First-principles data

pristine am-InGaZnO4 surface, surface Zn atom (bonded to 3 O, and to O of the adsorbate; 1.6 Å below the adsorbate-free surface's top heavy atom) beside intact adsorbed hexafluoroacetylacetone (enol), coverage 0.86 per nm² | r²SCAN+rVV10 (remark: one small patch, and a learned potential made the glass; at best metastable, as a reacted form is lower; a bond of the surface opens) | shortest Zn–O bond length: 1.89 Å | largest bonded Zn–O distance: 2.01 Å | d(Zn–O_ads): 1.99 Å
gaseous Al(OMe), name: methoxoaluminium | binary-encounter-Bethe (BEB) theory on Hartree-Fock orbitals with an ωB97M-V threshold (remark: not checked against measurements) | maximum total electron ionization cross section σ_max: 7.55 Å² | peak position of the electron-impact ionization cross section: 67 eV
two-atom system of uncharged Li and Nb in free space, lowest electronic state found, positive if the Nb end is positive | scalar-relativistic r²SCAN | net electric dipole at a pair distance of 1.4 Å: 0.97 D | net electric dipole at a pair distance of 1.5 Å: -2.63 D | net electric dipole at a pair distance of 1.6 Å: -2.13 D | net electric dipole at a pair distance of 1.8 Å: -1.64 D | net electric dipole at a pair distance of 2 Å: -1.63 D | net electric dipole at a pair distance of 2.2 Å: -1.92 D
two-atom system of uncharged Na and Ti in free space, lowest electronic state found, head-on collision, by centre-of-mass energy | scalar-relativistic Hartree-Fock (remark: not checked against measurements) | turning-point distance for a collision energy of 1000 eV: 0.4112 Å | turning-point distance for a collision energy of 3000 eV: 0.2542 Å
hydroxylated monoclinic ZrO2(-111), with 4.5 bridging OH per nm², surface O atom (bonded to H and Zr; accepting an H bond from O; 0.8 Å above the adsorbate-free surface's top heavy atom) beside intact adsorbed MeOH, coverage 0.75 per nm² | HSE06 ΔSCF on r²SCAN+rVV10 geometries (remark: its lab check passed, but had no case like this; a bond of the surface opens) | O 1s core ionization energy (relative to the vacuum level of the surface with no adsorbate, calibrated using one experimental peak): 535.84 eV | O 1s chemical shift referenced to the substrate's own O 1s line: 1.21 eV
O vacancy with two H inside, in amorphous InZnO (cation ratio In:Zn = 1:2), mean over sites | DD-PBE0 (remark: a learned potential made the glass; not checked against measurements; a larger cell would probably lower r2SCAN's barrier at some sites) | minimum elementary-step reaction barrier from two metal-coordinated H to H2 (defect charge 0): 1.28 eV | minimum elementary-step reaction barrier from two metal-coordinated H to one metal-coordinated H plus a hydroxyl (defect charge 0): 1.15 eV
V_O + NH complex near the a-HfO2/a-In2O3 interface, 0.6 Å into the amorphous In2O3 from interface 1 | HISS (remark: one site in one model; one charge is only metastable; the glass itself may hold the carrier; includes a wider rearrangement of the stack; the same calculation in HSE06 missed its lab check) | E(+2/+1) − E_V, with E_V of amorphous In2O3: 3.20 eV
gas-phase DEA reaction HfHCl2 + e⁻ → HfCl2 + H⁻ | PBE0-D3(BJ)//ωB97X-D3(BJ) (remark: not checked against measurements) | E_th (thermochemical, 0 K): 2.43 eV
unsupported (111) nanosheet comprising 5 cationic layers of orthorhombic Pca21-HfO2, polar axis c, with 2 H2O taken up on each face and 1 × (H⁺ taken off on the positive face and H⁺ added on the negative face) per 45 Å² cell | r²SCAN+rVV10 (remark: not checked against measurements; sensitive to the arrangement of H; the k-mesh can miss a band edge) | ionization energy (IE) of the surface toward which the polarization points: 6.23 eV | ionisation energy at the polarisation's negative face: 6.56 eV | χ (P⁺ surface): 1.33 eV | depth of the conduction band minimum below the vacuum level of the negative polar face: 1.66 eV | calculated energy band gap (counting any surface states): 4.90 eV
CaNi2Si2 (space group I4/mmm) | PBEsol + Boltzmann transport (remark: the same calculation in r2SCAN missed its lab check) | electron mean free path in the a direction at 295 K, as the ρλ product over the electron-phonon resistivity: 6.73 nm | EMFP at 295 K, ∥ c (ρλ product / phonon-limited resistivity): 9.68 nm | current-weighted electron mean free path along the a axis at 295 K: 7.45 nm | current-weighted electron mean free path along the c axis at 295 K: 10.2 nm
Al-doped m-ZrO2 (space group P21/c), 6.25 cat.% Al, with 1.56% compensating and 3.12% uncompensated vacancies on the O sites, stress-free, one quasi-random Zr30Al2O61 cell | r²SCAN+rVV10 (remark: not checked against measurements) | min(a_pc, b_pc, c_pc): 5.120 Å | middle pseudocubic lattice parameter: 5.189 Å | longest edge of the pseudocubic cell: 5.271 Å
amorphous In-Ga-Zn oxide (In:Ga:Zn = 1:1:2), O atom (bonded to 1 In and 2 Zn; to 2 In and 2 Zn without the defect; 3.20 Å from the defect) at an O vacancy (charge 0; the missing O was bonded to 1 In and 2 Zn; nearest metals In at 1.8 Å, Zn at 1.8 Å, Zn at 2.2 Å, Zn at 2.8 Å and In at 3.4 Å) | HSE06 on r²SCAN geometries (remark: such values missed their lab check; a learned potential made the glass) | ¹⁷O quadrupole coupling constant (C_Q): -3.23 MHz
hydroxylated α-cristobalite SiO2(101) with 4.9 single silanols per nm², reaction O-SiMe3* + H2O → O-H* + SiMe3(OH) (inhibitor's displacement; following O-H* + SiMe3(NMe2) → O-SiMe3* + HNMe2; the grafted Si is bonded to one O of the surface), 1.63 nm² cell | ωB97M-V//r²SCAN+rVV10 (remark: not checked against measurements) | energy of adsorption before reaction, with negative values for bound states: -0.62 eV | overall reaction energy, from separated reactants to separated products: 0.53 eV | energy of the adsorbed products relative to the separated reactants, before desorption: -0.33 eV | product desorption energy: 0.86 eV
Al-doped rutile TiO2 with 2 Al replacing Ti and 1 O vacancy per 8 formula units, lowest arrangement found, (100) film at -1% biaxial strain, space group P1 | DFT-LDA (remark: not checked against measurements) | strain energy referenced to the fully relaxed, stress-free cell: 5.3 meV per formula unit | average in-plane stress (tensile positive): -2.9 GPa
clean (111) surface of copper, one impact of a neutral 5 eV Cl atom, incident along the normal, aimed at a point 0.1 Å from the highest Cu atom, on a line that passes 0.10 Å from Cu at the top and 1.36 Å from Cu 2.1 Å below the top, slab at 0 K | PBEsol on r²SCAN geometries (remark: not checked against measurements; one trajectory, not a mean) | lasting energy change (of the relaxed slab holding the Cl and whatever left it, at rest, over the untouched slab and the free projectile): -3.68 eV
H-covered GaN(0001) surface, reaction GaCH3(g) + H* → GaH(CH3)* (insertion in a surface bond) at a surface Ga atom, H on three top atoms in four, 1.05 nm² cell | r²SCAN+rVV10 | TS distance between the two Ga atoms that become bonded: 2.66 Å | transition-state interatomic distance of the Ga–H bond made in the reaction: 1.57 Å | TS bond length of the Ga–H bond that is cleaved: 3.03 Å | lower bound on ν‡ (imaginary mode, absolute value): 150 cm^-1